Computed values

crystal	symmetry	case	method	smallest-magnitude principal value of the ¹⁷O hyperfine tensor [MHz]	¹⁷O A-tensor eigenvalue of intermediate magnitude [MHz]	largest-magnitude principal value of the ¹⁷O hyperfine tensor [MHz]	core contribution to the ¹⁷O Fermi contact term [MHz]
monoclinic HfO2	P21/c	interstitial Ta, charge 0, spin 1/2, about C1 symmetry, nucleus: O with 4 Hf at 2.11 to 2.26 Å, 3.29 Å from the atom with the most spin	HSE06	-13.3	-13.5	-24.1	2.33
α-quartz SiO2	P3_221, trigonal	Tc on the Si site, charge +2, spin 1/2, about C2 symmetry, nucleus: O with 2 Si at 1.58 to 1.62 Å, 3.91 Å from the atom with the most spin, mean of 2 alike	HSE06	0.00	0.14	-1.53	0.23